Zr$_{5}$MoRh$_{4}$ (P4/mmm); r²SCAN; CIE L* 76; CIELAB a* 2; b* coordinate in CIELAB colour space 4; CIELAB chroma C* 5
Sr$_{2}$Pd$_{6}$Sn (C2/m); r²SCAN; shortest Pd–Sn bond length 2.63 Å; shortest Sr–Pd bond length 3.05 Å
Ba$_{2}$AtBr$_{3}$ (P-4m2); r²SCAN shifted to the HSE06 gap + SOC; n$_{⊥c}$ (λ = 589 nm) 1.92; index of refraction for c-polarized light (589 nm) 1.93
Pd3Pt2Cu6 (R-3m); r²SCAN; worst-axis ρ$_{0λ}$ 20.4 ×10⁻¹⁶ Ω m²
SrLaAgTe$_{3}$ (Pnma); r²SCAN+rVV10; zz component of the La electric-field-gradient tensor in its principal axis system -2.90 ×10²¹ V/m²; asymmetry parameter of the electric field gradient at La 0.74; absolute value of the nuclear quadrupole coupling constant of lanthanum 14.4 MHz; frequency of the uppermost La NQR line 2.91 MHz
La$_{4}$Pd$_{12}$Ag (Im-3m); r²SCAN; ε$_{2}$ at 0.5 eV excluding the intraband (Drude) term 17; ε$_{2}$ at 0.75 eV excluding the intraband (Drude) term 12; ε$_{2}$ at 1 eV excluding the intraband (Drude) term 12; ε$_{2}$ at 1.25 eV excluding the intraband (Drude) term 14; ε$_{2}$ at 1.5 eV excluding the intraband (Drude) term 21; ε$_{2}$ at 2 eV excluding the intraband (Drude) term 19
Ti$_{6}$Nb$_{2}$Mo (P-3m1); r²SCAN; energy width ΔE of the hyperbolic window 0.00 eV; mean imaginary dielectric constant ε₂ due to interband transitions at wavelengths of 800 to 2500 nm 45
AlNSBr$_{3}$ (P2$_{1}$/c); r²SCAN+rVV10; theoretical E$_{gap}$ 1.98 eV